Task: estimate the ωB97X-D3(BJ) result for the post-reaction complex of the ligand exchange HfF4 + In(CH3)3 → Hf(CH3)F3 + In(CH3)2F in the gas phase (singlet spin state).
Answer: In–F separation for the bond created by the reaction 2.19 Å and Mayer bond index of the In-F bond that the reaction creates 0.29